{"compound": "atomic O adsorbed on 4H-SiC(000-1), with one H on each top C atom", "system": "adsorbate loading of 1.02 per nm²", "method": "rev-vdW-DF2//r²SCAN+rVV10", "remark": "not checked against measurements; at best metastable, as a reacted form is lower in r2SCAN+rVV10; a bond of the surface opens", "E_ads (negative for stable adsorption) [eV]": -3.68, "E_ads (vs. ½ O2) [eV]": -0.60}
{"compound": "non-polar Pbcn phase of HfO2 with 6.25% of the cations replaced by Be and 3.12% of the O sites vacant for charge compensation", "system": "fully relaxed, single Hf30Be2O62 SQS", "method": "DFT (PBEsol)", "remark": "not checked against measurements", "smallest of the three pseudocubic lattice parameters [Å]": 4.971, "pseudocubic lattice parameter b_pc, with a_pc ≤ b_pc ≤ c_pc [Å]": 5.156, "long-axis lattice parameter of the pseudocubic cell [Å]": 5.610}
{"compound": "MoP", "space_group": "P-6m2", "system": "substrate-free layer, 4.93 nm thick, parallel to the (0001) plane, 31-atomic-layer slab, Mo termination on both surfaces, 300 K, current ∥ [1-100]", "method": "DFT (r2SCAN)", "remark": "not checked against measurements", "ballistic electrical conductance per unit width with a rigid -0.2 eV shift of the Fermi level [G₀/nm]": 36.1, "ballistic electrical conductance per unit width with a rigid -0.1 eV shift of the Fermi level [G₀/nm]": 37.1, "ballistic electrical conductance per unit width with a rigid +0.1 eV shift of the Fermi level [G₀/nm]": 34.8, "ballistic electrical conductance per unit width with a rigid +0.2 eV shift of the Fermi level [G₀/nm]": 34.4}
{"compound": "the reaction C2H6* → C2H5* + H* on Si-terminated tetragonal MoSi2(112)", "method": "harmonic transition-state theory on rev-vdW-DF2", "remark": "this method missed its lab check on barriers", "log10(k_f/s⁻¹) at 200 °C": -1.5, "log10(k_f/s⁻¹) at 300 °C": 0.7, "log10(k_f/s⁻¹) at 400 °C": 2.3, "log10 k_b (s⁻¹ per site, unit coverages) at 300 °C": -4.9, "log10 of the reactive sticking probability at 300 °C": -11.3}
{"compound": "zinc-blende GaP", "space_group": "F-43m", "system": "Ru on Ga's site, net spin 1 μB at charge 0 and 2 μB at charge -1", "method": "DFT (r2SCAN)", "remark": "the spin is unsure; such values missed their lab check", "emission bandwidth at 0 K for electron capture by a center of charge 0 [eV]": 0.14, "free-to-bound emission linewidth at 0 K (hole capture in charge state -1) [eV]": 0.14}
{"compound": "O vacancy capturing one H in amorphous In-Zn-O (In:Zn = 1:3)", "system": "averaged over 4 sites with In2Zn2 surroundings", "method": "hybrid DFT (HSE06)", "remark": "a learned potential made the glass; not checked against measurements; the RPA puts such levels lower in energy; some of its traps are shallow in r2SCAN, and may ionise in a larger cell", "(1+/1-) thermodynamic transition level below the conduction band edge [eV]": -1.08, "thermodynamic transition level ε(+1/-1) measured downwards from the CBM, after any downhill hop in each charge state [eV]": -1.08}
{"compound": "baddeleyite-type HfO2", "system": "Ru-on-Hf substitution (RuHf), charge -1, spin 1/2, about C1 symmetry, nucleus: Ru with 6 O at 1.99 to 2.23 Å, part of the defect and with the most spin", "method": "DD-PBE0 on HSE06 geometries", "remark": "not checked against measurements; the sign means little, as η is near 1", "quadrupolar coupling constant of ruthenium-101 [MHz]": 140}
{"compound": "gaseous MoCp2F", "system": "name: bis(cyclopentadienyl)fluoromolybdenum", "method": "binary-encounter-Bethe (BEB) theory on Hartree-Fock orbitals with an ωB97M-V threshold", "remark": "not checked against measurements; its ionization threshold is unsure; Hartree-Fock's electronic state may differ from DFT's", "total electron-impact ionization cross section at 8 eV [Å²]": 0.275, "total electron-impact ionization cross section at 10 eV [Å²]": 0.989, "total electron-impact ionization cross section at 12 eV [Å²]": 2.52, "total electron-impact ionization cross section at 15 eV [Å²]": 4.81, "total electron-impact ionization cross section at 20 eV [Å²]": 10.0, "total electron-impact ionization cross section at 30 eV [Å²]": 18.1}
{"compound": "W2CoB2", "space_group": "Immm", "system": "(111) single crystal, transport along [1-10], fully diffuse surface scattering (p = 0)", "method": "r²SCAN + a Boltzmann size-effect model", "remark": "not checked against measurements; its bulk resistivity comes from a calculation that missed its lab check", "resistivity of a 5 nm wide square wire at 295 K [uOhm cm]": 29.7, "resistivity of a 10 nm wide square wire at 295 K [uOhm cm]": 22.2, "resistivity of a 20 nm wide square wire at 295 K [uOhm cm]": 18.4}
{"compound": "clean Cu(111) surface", "system": "trimethoxy(phenyl)silane adsorbed, supercell area 1.48 nm², p_gas = 10 Pa", "method": "transition-state theory on r²SCAN+rVV10", "log10 of the equilibrium fractional coverage of the molecular (non-dissociated) precursor state at 250 °C, ignoring its reactions": -0.8}
{"compound": "the Σ9 (11 11 -1)/(-1-11)[1-10] asymmetric tilt grain boundary in fcc Rh", "method": "DFT (r2SCAN)", "remark": "not checked against measurements", "ideal fracture energy referenced to plain, relaxed crystal surfaces [J m-2]": 3.58, "work of separation of the perfect crystal along the grain boundary planes [J m-2]": 4.88}
{"compound": "CH3C(CH2)NCHC adsorbed at the Ni-terminated (100) face of δ-Ni2Si, with axes b < a < c", "method": "rev-vdW-DF2", "remark": "this method missed its lab check; the surface itself rearranges", "formation energy referenced to gas-phase CH4, NH3 and H2 [eV]": 5.54}
{"compound": "the gas-phase dissociative ionization e⁻ + InMe2Et → InMeEt⁺ + CH3 + 2 e⁻", "method": "r²SCAN-D4//ωB97X-D3(BJ)", "remark": "not checked against measurements", "thermochemical threshold E_th(0 K) [eV]": 8.21}
{"compound": "freestanding Hf0.5Zr0.5O2 membrane with (010) faces and 6 cation layers, derived from the monoclinic P21/c polymorph", "system": "alternating Hf and Zr planes, 1 O per surface per 27 Å² cell replaced by 2 Cl each", "method": "r²SCAN on r²SCAN+rVV10 geometries", "remark": "not checked against measurements", "surface formation energy (mean of both faces, relative to the crystal and free HCl and H2O at 0 K) [J m-2]": 1.2, "excess energy over the bulk monoclinic (P21/c) polymorph and free HCl and H2O molecules at 0 K [meV per cation]": 319.1, "total-energy change per oxygen atom of the bare film replaced by 2 Cl, with uptake of HCl and release of H2O (exothermic if negative) [eV]": -0.513, "absolute vacuum-level difference between the two surfaces [eV]": 0.40}
{"compound": "amorphous SiO2 with 4.1 OH/nm²", "system": "reaction O-H* + RuO4 → O-RuO3(OH)*, surface cell area 1.45 nm²", "method": "r²SCAN+rVV10", "remark": "one patch of a glass that a learned potential made; the slab has a lower form", "d_TS(H–O) of the bond formed in the reaction [Å]": 1.07, "d_TS(Ru–O) of the bond formed in the reaction [Å]": 2.22, "d_TS(O–H) of the bond cleaved in the reaction [Å]": 1.39, "minimum possible magnitude of the transition state's imaginary frequency [cm⁻¹]": 306, "zero-point correction to the activation energy measured from the separated reactants [eV]": -0.10}
{"compound": "wurtzite Ga0.75Sc0.25N with Gd on 12.5% of the cation sites", "system": "stress-free, one quasi-random Ga30Sc12Gd6N48 cell", "method": "hybrid DFT (HSE06)", "remark": "not checked against measurements", "k_t² [%]": 13.1}
{"compound": "HCOO* → HCO* + O* on Ru(10-11)", "method": "harmonic transition-state theory on optB88-vdW//rev-vdW-DF2", "remark": "the same calculation in rev-vdW-DF2 missed its lab check on barriers", "log10(k_f/s⁻¹) at 200 °C": 4.3, "log10(k_f/s⁻¹) at 300 °C": 5.7, "log10(k_f/s⁻¹) at 400 °C": 6.7, "log10 k_b (s⁻¹ per site, unit coverages) at 300 °C": 0.8}
{"compound": "a shorted capacitor of wurtzite Al0.67Sc0.33N (0001) between Cu(111) electrodes", "system": "8 cation planes thick, ordered alloy with zigzag chains of the rarer cation, fcc Cu strained to fit the film, abrupt single-domain model", "method": "PBEsol with a finer k-mesh on r²SCAN+rVV10 geometries", "remark": "the same calculation in HSE06 missed its lab check", "n-type Schottky barrier with polarisation pointing away from the interface [eV]": 1.32, "E_C − E_F at the interface that the polarisation points towards [eV]": 1.08, "Schottky barrier for holes Φ_Bp (P away from the contact) [eV]": 1.43, "hole Schottky barrier height with polarization pointing toward the interface [eV]": 1.67}
{"compound": "ferroelectric t-PbTiO3(001) (P4mm) between (001)-oriented chromium plates with no voltage across them", "system": "film: 17 cation layers, termination: TiO2, electrodes: Cr (bcc) strained to the film, model: abrupt single-domain", "method": "r²SCAN+rVV10", "remark": "this method missed its lab check; carriers spilled into the film in r2SCAN+rVV10, so barriers and fields reflect a pinned band edge, not the interface; includes any change in the interface's bonding", "n-type SBH difference between polarization states (away from minus toward the electrode) [eV]": 0.55, "n-type Schottky barrier shift for P away from the electrode relative to P toward it, rescaled to a thick ferroelectric layer [eV]": 0.63, "screening length λ_eff [Å]": 0.030}
{"compound": "gas-phase reaction HfI4 → HfI3 + I", "method": "PBE0-D3(BJ)", "remark": "not checked against measurements", "enthalpy of reaction at 298 K [kJ/mol]": 352.7, "ΔS_rxn (298 K, 1 bar) [J/(mol K)]": 150}
{"compound": "gas-phase reaction Sr(thd)2 → Sr(thd) + thd", "system": "thd: 2,2,6,6-tetramethyl-3,5-heptanedionato", "method": "r²SCAN-D4//PBE0-D3(BJ)", "remark": "not checked against measurements", "bond dissociation enthalpy, ΔH_298 [kJ/mol]": 484.0}
{"compound": "non-crystalline In-Ga oxide of metal composition In:Ga = 1:2", "system": "O atom (bonded to 4 Ga; 3.10 Å from the defect) at interstitial H (charge +1; as a hydroxyl; nearest metals Ga at 2.5 Å, Ga at 2.5 Å, Ga at 2.7 Å, Ga at 3.3 Å and Ga at 3.5 Å)", "method": "HSE06 on r²SCAN geometries", "remark": "such values missed their lab check; a learned potential made the glass", "¹⁷O QCC (C_Q) [MHz]": 2.10}
{"compound": "amorphous Ga-Zn oxide (Ga:Zn = 1:5)", "system": "O vacancy (charge +1; the missing O was bonded to 4 Zn; nearest metals Zn at 1.6 Å, Zn at 2.1 Å, Zn at 2.7 Å, Zn at 2.7 Å and Ga at 3.2 Å)", "method": "LAK on r²SCAN geometries", "remark": "not checked against measurements; a learned potential made the glass; this form is never the stable one in HSE06", "standard deviation of the full EPR spectrum due to In, Ga and H hyperfine splittings [mT]": 1.2, "root-mean-square width of the entire electron spin resonance spectrum arising from indium, gallium and hydrogen hyperfine interactions (neglecting the nucleus that broadens it most) [mT]": 0.6, "spin-density participation ratio normalised to a cell of about 150 atoms": 0.060}
{"compound": "polar Pca2_1 Hf0.5Zr0.5O2(111) slab between the (0001) faces of two ruthenium electrodes shorted together", "system": "6 cation planes thick, ordered alloy, hcp Ru strained to fit the film, abrupt single-domain model, polarization counted from cubic fluorite, with 1 O removed for each outermost cation at its top interface, polarized away from the top interface, planes counted from the interface that the polarization points away from", "method": "r²SCAN+rVV10", "remark": "not checked against measurements", "Bader charge averaged over the cations in cation plane 1 [e]": 2.13, "Bader charge averaged over the cations in cation plane 2 [e]": 2.67, "Bader charge averaged over the cations in cation plane 3 [e]": 2.67, "Bader charge averaged over the cations in cation plane 4 [e]": 2.67, "Bader charge averaged over the cations in cation plane 5 [e]": 2.67, "Bader charge averaged over the cations in cation plane 6 [e]": 2.51}